Computed values

Crystal & Case & Theory & Remark & Result \\
\hline
SiO2 on Si(001) (model 2) & Si atom (bonded to 3 O at 1.60 to 1.77 Å and 1 Si at 2.35 Å; 2.5 Å from the defect's centre; 0.6 Å into the amorphous SiO2 from the interface) at a Si dangling bond (backed by three O) (charge +1; 1.5 Å into the amorphous SiO2 from the interface) in a stack & PBEsol ΔSCF on HSE06 geometries & atoms' shifts narrowly missed their lab check; one small model of the interface; the frozen core made Si's shifts 12% too large in test molecules & Si 2p CLS vs. the same atom with the defect absent 1.14 eV; Si 2p core-level shift in the initial-state approximation, with respect to the same atom in the absence of the defect 1.34 eV; final-state component of the Si 2p CLS vs. the same atom in the defect-free cell -0.20 eV \\
SiO2/4H-SiC (polar faces) & Si atom (bonded to 3 O at 1.71 to 1.84 Å; 0.0 Å from the defect's centre; 4.7 Å into the amorphous SiO2 from the interface at the Si face (0001) of 4H-SiC) at a Si dangling bond (backed by three O) (charge -1; 4.7 Å into the amorphous SiO2 from the interface at the Si face (0001) of 4H-SiC) in a stack & HSE06 ΔSCF & atoms' shifts narrowly missed their lab check; one small model of the interface; the frozen core made Si's shifts 12% too large in test molecules; includes this model's interface dipole & Si 2p BE shift (reference: mean peak position inside defect-free 4H-SiC) -1.19 eV \\
diamond cubic elemental silicon & substitutional Tc dopant, charge -1, atom: Si with 1 Tc at 2.33 Å and 3 Si at 2.36 Å, 2.3 Å from the defect & r²SCAN ΔSCF & such values missed their lab check; one k-point can split like atoms by about 0.3 eV; the frozen core may make Si's shifts 10 to 20% too large & ΔBE(Si 2p) vs. defect-free bulk -0.85 eV; initial-state contribution to the Si 2p core-level shift relative to the perfect crystal -0.82 eV; screening contribution to the Si 2p binding-energy shift with respect to the pristine crystal -0.03 eV \\